Task: estimate the PBE+D3 result for YInO3 in P63cm.
Answer: optical dielectric constant 4.44